DFT results

Task: estimate the a mean-field microkinetic model on r2SCAN+rVV10//rev-vdW-DF2 (worse than guessing on published processes) result for thermal atomic layer deposition of Ru on Ru(0001) using RuCl₄, NH₃ and H₂, pulsed in that order (doses: 10 Pa for 2 s then 100 Pa for 10 s then 100 Pa for 10 s, with 5 s purges) (remark: this model missed its lab check; the precursor may be bound too weakly, as this method favours another spin).
Answer: ALD window lower temperature limit, 50–400 °C scan 200 °C and maximum ALD window temperature in a 50–400 °C scan 300 °C

Q: What does a mean-field microkinetic model on rev-vdW-DF2 (worse than guessing on published processes) give for thermal ALD of Rh on Rh(111) from Rh(acac)3, then H2 (doses: 10 Pa for 2 s then 100 Pa for 10 s, with 5 s purges, acac: acetylacetonate) (remark: this model missed its lab check; the model has no sink for the precursor's carbon, so any that stays limits growth; the precursor may go on decomposing, so the real window may end far lower; the film may be impure)?
A: The ALD window lower temperature limit, 50–400 °C scan is 200 °C.

Task: estimate the a mean-field microkinetic model on rev-vdW-DF2 (worse than guessing on published processes) result for the Ir(EtCp)(COD)/O$_{3}$ thermal ALD process for Ir on Ir(111) (doses: 10 Pa for 2 s then 100 Pa for 10 s, with 5 s purges, cod: 1,5-cyclooctadiene) (remark: this model missed its lab check; the model has no sink for the precursor's carbon, so any that stays limits growth; saturation is unsure, as dense layers rebuild the surface; rests on which adsorbates are assumed to crowd each other; the precursor may go on decomposing, so the real window may end far lower; the film may be impure).
Answer: ALD window lower temperature limit, 50–400 °C scan 300 °C